Computed values

As1 In4 P3 in Cm, monoclinic | r²SCAN | min. optical phonon freq. at Γ (imag. as negative): 48.82 1/cm
LuInSe2 in R3m | r²SCAN | min. optical phonon freq. at Γ (imag. as negative): 37.77 1/cm
Hg1 Pb2 S5 Sn2 in Cm, monoclinic, -0.75% isotropic strain within the (010) plane | PBEsol | min. optical phonon freq. at Γ (imag. as negative): 28.32 1/cm
Cu1 Ni1 Sb2 Sr2 in P-6m2, hexagonal | HISS+SOC | min. optical phonon freq. at Γ (imag. as negative): 62.39 1/cm
As2 In5 P2 Sb1 in Cm, monoclinic, +0.8% strain applied along the [100] axis | r²SCAN | min. optical phonon freq. at Γ (imag. as negative): 42.44 1/cm
Lu1 Os1 Si3 in I4mm, tetragonal | PBEsol | min. optical phonon freq. at Γ (imag. as negative): 93.76 1/cm
Cu2 In1 in Cmcm, orthorhombic, pressure: 8 GPa | PBEsol | min. optical phonon freq. at Γ (imag. as negative): 95.75 1/cm
Ge1 Hf1 Mo1 in Pnma, orthorhombic, +4.5% isotropic strain within the (100) plane | r²SCAN | min. optical phonon freq. at Γ (imag. as negative): 72.45 1/cm